LDA predicts that InVTe₄ in P2₁/m (spin-polarized, FM) has a total magnetic moment per atom of 0.22 μB/atom.
PET-OMAD-S (machine-learned potential) predicts that ordered Si₀.₅Ge₀.₄Sn₀.₁ in R3m has a GH of 36.96 GPa, a polycrystalline Young's modulus (Hill) of 94.51 GPa, an elastic stiffness c11 of 126.8 GPa, an elastic stiffness c12 of 46.59 GPa, an elastic stiffness c13 of 39.09 GPa and an elastic stiffness c33 of 137.4 GPa.
MACE-MPA-0 (machine-learned potential) predicts that Y₂CrMnO₆ in P6̄m2 ((101̄0) in-plane biaxial strain of -2.4%) has a mean atomic volume of 12.7 A^3/atom.
r²SCAN predicts that AgIn in P4/mmm (Cmmm symmetry prior to relaxation) has a mean atomic volume of 20.4 A^3/atom.
r²SCAN gives Ta₂TiC₃ in P3̄m1 (remark: doubtful: it includes the strain energy of another functional's geometry) a formation energy per atom of -0.87 eV/atom.
EAM (force field) predicts that Pt₄Au₃ in R3m has a mean atomic volume of 16.8 A^3/atom.
GGA-PBEsol gives rocksalt LaN in Fm3̄m a volumetric mass density of 7.018 g/cc, an average nearest-neighbour interatomic distance of 2.625 Å, a cell length a of 5.250 Å and an average nearest-neighbor distance at the 6-coordinate La site of 2.625 Å. Experimentally, LaN (Fm-3m) has a density of 6.85 g/cm³ and a = 5.3 Å (NaCl type).
GGA-PBE predicts that BaTiO₂S in Pm has a polycrystalline transverse sound velocity of 2.526 km s⁻¹ and a Debye temperature from elastic wave velocities of 316.4 K.